Calculations on chromium(III) selenide [R3̄, rhombohedral] with DFT-LDA (remark: doubtful: the average over energy may be far from the value at the Fermi level itself, and can even change the other way) yield a N(E) within ~0.4 eV of E_F of 0.352 states/eV per atom.
Calculations on a nanosheet of 4H-lead iodide [P6₃mc, hexagonal] (1 layer) with DFT-LDA yield an E_vac − E_VBM of 6.29 eV.
Calculations on a Hg2 Se1 Te1(112̄0) slab [P3m1, trigonal] (9.1 Å film) with DFT-LDA (remark: doubtful: it includes the strain energy of another functional's geometry) yield a surface energy per unit area of 0.20 J/m2.
Calculations on the (10-10) surface of wurtzite ZnTe [P63mc] (11.1 Å film) with GGA-PBEsol yield a mean nearest-neighbour distance of 2.582 Å, a z_max − z_min of the slab's atomic positions of 9.124 Å and a min. internuclear distance of 2.518 Å.